{"compound": "CuAl2 (copper dialuminide)", "space_group": "I4/mcm, no. 140", "system": "interstitial H atom (H_i), lowest-energy site, H coordinated by 2 Al, relative to gas-phase H2", "method": "r²SCAN", "remark": "not checked against measurements", "solution energy (without zero-point energy) [eV]": 0.42, "solution energy (with zero-point energy) [eV]": 0.46}
{"compound": "gaseous SeF2⁻", "system": "doublet, anion of: selenium difluoride", "method": "ωB97X-D3(BJ)", "zero-point energy [eV]": 0.061}
{"compound": "Ge dangling bond backed by two Si and one Ge near the interface of SiO2 on relaxed Si0.5Ge0.5(001)", "system": "0.5 Å into the Si0.5Ge0.5 from interface 2, total charge 0, reaction: Ge• + H2 → Ge-H + H", "method": "HSE", "remark": "one path at one site in one model; the released atom ends up bonded, not free; this method missed its lab check", "reverse barrier [eV]": 1.02}
{"compound": "Pd2Be", "space_group": "I4/mmm, no. 139", "system": "monocrystalline with (101) top facet, current flow in the plane of that facet and normal to [010], zero surface specularity", "method": "r2SCAN + a Boltzmann size-effect model", "remark": "not checked against measurements; its bulk resistivity comes from a calculation that missed its lab check", "square-wire resistivity at 295 K (5 nm wide) [μΩ cm]": 26.4, "square-wire resistivity at 295 K (10 nm wide) [μΩ cm]": 15.5, "square-wire resistivity at 295 K (20 nm wide) [μΩ cm]": 9.97}
{"compound": "12-formula-unit anatase TiO2 cell containing 1 Sr_Ti and 1 oxygen vacancy (V_O)", "system": "most stable configuration found, fully relaxed cell, P1 symmetry, ideal anatase axes with a ≤ b", "method": "PBEsol on r2SCAN+rVV10 geometries", "remark": "not checked against measurements; the anatase cell is partly reconstructed", "mean Born effective charge of Ti along a [e]": 5.68, "mean Born effective charge of Ti along b [e]": 6.14, "mean Born effective charge of Ti along c [e]": 5.31, "mean Born effective charge of Sr along a [e]": 2.82, "mean Born effective charge of Sr along b [e]": 2.51, "mean Born effective charge of Sr along c [e]": 3.01}
{"compound": "SiH(OSiH3) + H⁺ dissociation channel of isolated SiH2(OSiH3)⁺", "method": "ωB97M-V//ωB97X-D3(BJ)", "remark": "not checked against measurements", "dissociation energy at 0 K [eV]": 8.79}
{"compound": "the gas-phase reaction InMe2(CF3) → InMe2 + CF3", "method": "a collision-limit estimate on CCSD(T)//PBE0-D3(BJ)", "remark": "not checked against measurements", "log10 of an upper bound on the high-pressure rate constant in s⁻¹ (200 °C)": -12.2, "log10 of an upper bound on the high-pressure rate constant in s⁻¹ (300 °C)": -7.0, "log10 of an upper bound on the high-pressure rate constant in s⁻¹ (400 °C)": -3.3}
{"compound": "gas-phase dissociative ionization e⁻ + GaMe(OEt) → GaMe + OEt⁺ (rearranged) + 2 e⁻", "method": "ωB97M-V//ωB97X-D3(BJ)", "remark": "not checked against measurements", "thermochemical threshold energy at 0 K [eV]": 8.44}
{"compound": "Mo(110) (clean surface)", "system": "reaction [C5H7O2]* + Mo(NtBu)2(NMe2)2 → NMe2* + [C5H7O2]Mo(NtBu)2(NMe2)* (Mo(NtBu)2(NMe2)2 = bis(tert-butylimido)bis(dimethylamido)molybdenum) at a full inhibitor layer of acetylacetone (enol) (bound by Hacac → C5H7O2* + ½ H2; 3.3 per nm²), surface cell area 1.54 nm², p = 10 Pa", "method": "transition-state theory on rev-vdW-DF2//r2SCAN+rVV10", "remark": "not checked against measurements; from a constrained structure, not a true saddle; with estimated vibrations", "Arrhenius activation energy of the reaction from the adsorbed state (250 °C) [eV]": 4.52, "log10 of the rate constant of the reaction from the adsorbed state in s⁻¹ (250 °C)": -34.0, "log10 of the reaction probability per collision (250 °C)": -48.6}
{"compound": "beta-Si3N4", "space_group": "P63/m", "system": "Ti on Si's site next to interstitial H, charge -1", "method": "r²SCAN", "remark": "such values missed their lab check; the frozen core may make Si's shifts 10 to 20% too large", "initial-state Si 2p binding-energy shift from the perfect crystal (mean over 2 atoms 2.2 Å from the defect's centre) [eV]": -0.75, "initial-state Si 2p binding-energy shift from the perfect crystal (one atom 3.0 Å from the defect's centre) [eV]": -0.49, "initial-state Si 2p binding-energy shift from the perfect crystal (mean over 2 atoms 3.1 Å from the defect's centre) [eV]": -0.31, "initial-state Si 2p binding-energy shift from the perfect crystal (mean over 2 atoms 3.2 Å from the defect's centre) [eV]": -0.95}
{"compound": "w-ZnO:Mg with Mg at 50% of cation sites", "system": "film orientation (0001), +3% biaxial strain, single quasi-random Zn24Mg24O48 supercell, lowest unconstrained path located for switching 48 formula units", "method": "r2SCAN+rVV10", "remark": "not checked against measurements; its saddle is one of uniform reversal", "switching barrier [meV per formula unit]": 23.5}
{"compound": "atomic S on Ru(0001)-(1×1)-H (H in fcc hollows)", "system": "0.99/nm² coverage", "method": "rev-vdW-DF2", "remark": "not checked against measurements", "adsorption energy (negative if bound) [eV]": -4.30}
{"compound": "conversion of Si(CH3)3(OSi(OH)3) and H2O2 into Si(CH3)3(OOH) and Si(OH)4 in water", "system": "pure water as a continuum only, non-dissociated solutes at 1 mol/L", "method": "r2SCAN-D4/SMD//B3LYP-D4", "remark": "checked against only a few measurements", "Gibbs energy of reaction at 25 °C [kJ/mol]": 15.0}
{"compound": "gaseous Al(CH3)BrCl", "system": "10 Pa in N2 carrier gas at 100 Pa", "method": "unimolecular rate theory on CCSD(T)//PBE0-D3(BJ)", "remark": "the same calculation in ωB97M-V missed its lab check on main-group rates", "log10 of an upper bound on the total one-step unimolecular decomposition rate in s⁻¹ (100 °C)": -30.5, "log10 of an upper bound on the total one-step unimolecular decomposition rate in s⁻¹ (200 °C)": -20.4, "log10 of an upper bound on the total one-step unimolecular decomposition rate in s⁻¹ (300 °C)": -13.9, "log10 of an upper bound on the total one-step unimolecular decomposition rate in s⁻¹ (400 °C)": -9.6, "temperature at which an upper bound on the total one-step unimolecular decomposition rate reaches 0.01 s⁻¹ [°C]": 720}
{"compound": "Si(100)-(2×1) with the dangling bond of every dimer atom saturated by one F", "system": "Xe atom (no bond to the surface) of reacted XeF2 (split into Xe (with no bond to the surface) and 2 × F (on Si)), adsorption density 0.85 nm⁻²", "method": "HSE06 ΔSCF on r2SCAN+rVV10 geometries", "remark": "not checked against measurements; other products may be lower", "core-level Xe 3d5/2 binding-energy shift (relative to Xe bonded to 2 F in gaseous XeF2) [eV]": -4.26}
{"compound": "one added water molecule (whole or as two hydroxyls) in amorphous Ga2O3", "system": "at a site beside a void where it rests at charge 0 as two hydroxyls, with O bonded to Ga at 1.88 Å, Ga at 1.95 Å, and O bonded to Ga at 1.99 Å, Ga at 2.03 Å", "method": "HSE", "remark": "a learned potential made the glass; not checked against measurements, and a related check on crystals missed; one site in one model; includes a lasting rearrangement of the glass", "energy as two hydroxyls less that as the whole molecule [eV]": -0.40}
{"compound": "aqueous oxidation of the Si-H bond of Si(OSiH3)3-H (a cluster model of silicon's native oxide) by HO2⁻", "system": "1 M etchant, +3 explicit H2O, multi-step oxidation", "method": "ωB97M-V/SMD//B3LYP-D4", "remark": "this method missed its lab check; probably too high, as this functional overestimates saddles with a long O-O bond", "electronic energy of the second transition state relative to the separated reactants (H-O forms, Si-H breaks, O-O breaks and H transfer) [kJ/mol]": -2.7}
{"compound": "4H-silicon carbide", "space_group": "P63mc, no. 186", "system": "Cl diffusing interstitially, path: the lowest for long-range travel within one plane, charge -1", "method": "r²SCAN", "remark": "not checked against measurements", "migration barrier [eV]": 1.28}
{"compound": "bare Al(111)", "system": "surface Al atom (bonded to 6 Al, and to C of the adsorbate; 0.3 Å above the adsorbate-free surface's top heavy atom) beside intact adsorbed acetylacetone (enol), coverage 0.91 per nm²", "method": "RPBE ΔSCF on r2SCAN+rVV10 geometries", "remark": "its lab check passed, but had no case like this", "core-level Al 2p3/2 binding energy (from the Fermi level, calibrated to one measured line) [eV]": 72.64, "core-level Al 2p3/2 binding-energy shift (relative to the substrate's own line) [eV]": 0.00}
{"compound": "isolated neutral Be–Ca atom pair", "system": "b = 0 trajectory on the lowest electronic state found, as a function of relative translational energy", "method": "scalar-relativistic LDA", "remark": "not checked against measurements", "distance of closest approach (at 1 eV) [Å]": 2.094, "distance of closest approach (at 3 eV) [Å]": 1.693, "distance of closest approach (at 10 eV) [Å]": 1.252, "distance of closest approach (at 30 eV) [Å]": 0.970, "distance of closest approach (at 100 eV) [Å]": 0.696, "distance of closest approach (at 300 eV) [Å]": 0.458}
{"compound": "O(ads) on bare NiAl(110), atomic adsorption", "system": "1.08/nm² coverage", "method": "rev-vdW-DF2", "shortest bond from adsorbate O to surface Al [Å]": 1.81}
{"compound": "wurtzite GaN", "space_group": "P63mc", "system": "interstitial N, charge 0, spin 1/2, about Cs symmetry, nucleus: Ga with 4 N at 1.88 to 1.94 Å, 1.88 Å from the atom with the most spin", "method": "PBEsol on HSE06 geometries", "quadrupole coupling eQVzz/h of ⁶⁹Ga [MHz]": 20.2, "net spin on the atom (in its Voronoi cell) [electrons]": -0.001}
{"compound": "reaction MoHF2(g) + e⁻ → MoF2⁺(g) + H(g) + 2e⁻", "method": "ωB97M-V//ωB97X-D3(BJ)", "remark": "not checked against measurements", "thermochemical threshold energy at 0 K [eV]": 11.38}
{"compound": "gas-phase dissociative ionization e⁻ + Rh(MeCp)(cod) → Rh(cod) + MeCp⁺ + 2 e⁻", "system": "cod: 1,5-cyclooctadiene", "method": "PBE0-D3(BJ)//ωB97X-D3(BJ)", "remark": "not checked against measurements; a ground state's spin is unsure", "thermochemical threshold energy at 0 K [eV]": 11.74}